Crystal & Space group & Case & Functional & Result \\
\hline
PtY$_{8}$Ge$_{3}$Te$_{4}$ & R-3m & - & r2SCAN+rVV10+SOC & density of electronic states g(E) within roughly 0.4 eV on either side of the Fermi level 0.373 states/eV per atom \\
AlPd$_{4}$Ca$_{2}$Ge$_{3}$ & P-4m2 & - & HSE12 & density of electronic states g(E) within roughly 0.4 eV on either side of the Fermi level 0.375 states/eV per atom \\
InLa$_{3}$O & R-3m & - & HSE06 & density of electronic states g(E) within roughly 0.4 eV on either side of the Fermi level 0.522 states/eV per atom \\
Ni$_{6}$ZrSi$_{4}$ & P-6m2 & aluminum on the silicon site ($\mathrm{Al_{Si}}$) (6-fold site), 1 out of 12 & HISS & density of electronic states g(E) within roughly 0.4 eV on either side of the Fermi level 0.340 states/eV per atom \\
Sc3AsS2 & P-3m1 & Si substituting for As, 1 in 4 & LDA & density of electronic states g(E) within roughly 0.4 eV on either side of the Fermi level 0.430 states/eV per atom \\
SnGa$_{3}$Pt$_{4}$Ba$_{2}$ & P-4m2 & neutral missing platinum atom ($\mathrm{v_{Pt}}$) (site 1 of 3), 30 atoms per supercell & PBEsol & density of electronic states g(E) within roughly 0.4 eV on either side of the Fermi level 0.502 states/eV per atom \\
In$_{3}$Ti$_{5}$ & Cmmm & neutral missing indium atom ($\mathrm{v_{In}}$) (next to 2 In and 10 Ti), 32 atoms per supercell & HSE06 & density of electronic states g(E) within roughly 0.4 eV on either side of the Fermi level 0.808 states/eV per atom \\
FeTiSi & Pnma & neutral missing iron atom ($\mathrm{v_{Fe}}$), 24 atoms per supercell & HSE06 & density of electronic states g(E) within roughly 0.4 eV on either side of the Fermi level 0.292 states/eV per atom \\
WHfTe2S2 & Cm & - & rSCAN & density of electronic states g(E) within roughly 0.4 eV on either side of the Fermi level 0.509 states/eV per atom \\
InCuPt$_{2}$ & I4/mmm & neutral copper-on-platinum antisite defect ($\mathrm{Cu_{Pt}}$), 32 atoms per supercell & r2SCAN+SOC & density of electronic states g(E) within roughly 0.4 eV on either side of the Fermi level 0.281 states/eV per atom \\
FeRhCo2N & P2/m & C substituting for N, 1 in 6 & HSE06 & density of electronic states g(E) within roughly 0.4 eV on either side of the Fermi level 0.240 states/eV per atom; spin polarization ratio near the Fermi energy -61.84 %; total spin magnetic moment of the cell 47.86 Bohr magnetons; highest spin magnetic moment among all atomic sites 3.272 Bohr magnetons \\
Al$_{3}$Cu$_{2}$Ti$_{5}$ & P-1 & neutral titanium-on-aluminum antisite defect ($\mathrm{Ti_{Al}}$) (next to 3 Al, 1 Cu and 8 Ti), 30 atoms per supercell & PBEsol & density of electronic states g(E) within roughly 0.4 eV on either side of the Fermi level 0.982 states/eV per atom \\
ScCoSn4 & Fmmm & neutral H interstitial, 24-atom cell & r²SCAN & density of electronic states g(E) within roughly 0.4 eV on either side of the Fermi level 0.462 states/eV per atom \\
Zn$_{2}$PtY$_{3}$ & P-3m1 & neutral hydrogen at an interstitial site ($\mathrm{H_{i}}$), 36 atoms per supercell & WC & density of electronic states g(E) within roughly 0.4 eV on either side of the Fermi level 0.620 states/eV per atom \\
Ta$_{2}$Zr$_{4}$Si$_{5}$ & C2/m & - & PBEsol & density of electronic states g(E) within roughly 0.4 eV on either side of the Fermi level 0.453 states/eV per atom; shear modulus (VRH average) 45.03 GPa; isotropic Young's modulus in the Voigt–Reuss–Hill (VRH) scheme 118.4 GPa; Γ-point frequency of the computational cell's topmost phonon branch 427.4 cm-1; Poisson's ratio (Voigt–Reuss–Hill average) 0.315; polycrystalline longitudinal elastic wave velocity v$_{l}$ 4.938 km/s \\
B11 TiAg & P4/nmm & Bi substituting for Ti, 1 in 16 & r²SCAN & density of electronic states g(E) within roughly 0.4 eV on either side of the Fermi level 0.574 states/eV per atom \\
D022 TiAl3 & I4/mmm & Sb substituting for Ti, 20% Sb & HSE06 & density of electronic states g(E) within roughly 0.4 eV on either side of the Fermi level 0.299 states/eV per atom \\
Ga2Al4N3As3 & P3m1 & Te substituting for As (next to 1 Al and 3 Ga), 1 in 9 & PBEsol & density of electronic states g(E) within roughly 0.4 eV on either side of the Fermi level 0.141 states/eV per atom \\
Ge$_{4}$Si$_{5}$C$_{3}$ & P3m1 & antimony on the germanium site ($\mathrm{Sb_{Ge}}$) (site 1 of 4), 1 out of 12 & GFN1-xTB (tight binding) & density of electronic states g(E) within roughly 0.4 eV on either side of the Fermi level 0.141 states/eV per atom \\
Al$_{2}$Au$_{2}$Y & I4/mmm & neutral missing yttrium atom ($\mathrm{v_{Y}}$), 25 atoms per supercell & r²SCAN & density of electronic states g(E) within roughly 0.4 eV on either side of the Fermi level 0.463 states/eV per atom \\
Ga$_{3}$In$_{3}$P$_{2}$Sb$_{4}$ & Cm & aluminum on the indium site ($\mathrm{Al_{In}}$) (site 3 of 3), 1 out of 9 & HSE06 & density of electronic states g(E) within roughly 0.4 eV on either side of the Fermi level 0.042 states/eV per atom \\
NbW3S2Se6 & Imm2 & - & BEEF-vdW & density of electronic states g(E) within roughly 0.4 eV on either side of the Fermi level 0.355 states/eV per atom \\
AlYSi$_{2}$ & P-3m1 & neutral missing silicon atom ($\mathrm{v_{Si}}$) (4-fold site), 32 atoms per supercell & MS-B86bl & density of electronic states g(E) within roughly 0.4 eV on either side of the Fermi level 0.317 states/eV per atom \\
Ba4Sr8MgIn3 & I4mm & - & HISS+SOC & density of electronic states g(E) within roughly 0.4 eV on either side of the Fermi level 0.775 states/eV per atom \\
CuAuIn & Imma & - & vdW-DF-cx & density of electronic states g(E) within roughly 0.4 eV on either side of the Fermi level 0.313 states/eV per atom \\
Cu$_{3}$Ag$_{5}$Co$_{4}$ & P3m1 & iron on the cobalt site ($\mathrm{Fe_{Co}}$) (next to 9 Co and 3 Cu), with 25% iron & r²SCAN & density of electronic states g(E) within roughly 0.4 eV on either side of the Fermi level 0.578 states/eV per atom; spin polarization ratio near the Fermi energy -54.13 %; total spin magnetic moment of the cell 8.756 Bohr magnetons; highest spin magnetic moment among all atomic sites 2.977 Bohr magnetons \\
fcc Cu & - & manganese at a substitutional site ($\mathrm{Mn_{Cu}}$), with 3.7% manganese & SCAN+rVV10 & density of electronic states g(E) within roughly 0.4 eV on either side of the Fermi level 0.286 states/eV per atom; spin polarization ratio near the Fermi energy -6.54 %; total spin magnetic moment of the cell 4.643 Bohr magnetons; highest spin magnetic moment among all atomic sites 4.006 Bohr magnetons \\
Sc5SbBi4 & Immm & neutral Bi interstitial, 30-atom cell & r²SCAN & density of electronic states g(E) within roughly 0.4 eV on either side of the Fermi level 0.247 states/eV per atom \\
BaMg7Al5 & Cm & neutral Al vacancy (next to 3 Al and 7 Mg), 26-atom cell & sX-LDA & density of electronic states g(E) within roughly 0.4 eV on either side of the Fermi level 0.377 states/eV per atom \\
Sn$_{2}$AuPd$_{9}$ & P4/mmm & neutral missing tin atom ($\mathrm{v_{Sn}}$), 24 atoms per supercell & HSE06 & density of electronic states g(E) within roughly 0.4 eV on either side of the Fermi level 0.624 states/eV per atom \\
Sn$_{2}$La$_{6}$NO & Fm-3m & gallium on the tin site ($\mathrm{Ga_{Sn}}$), 1 out of 8 & vdW-DF & density of electronic states g(E) within roughly 0.4 eV on either side of the Fermi level 0.761 states/eV per atom \\
Ni7PdSe8 & P-3m1 & - & vdW-DF-cx & density of electronic states g(E) within roughly 0.4 eV on either side of the Fermi level 0.726 states/eV per atom \\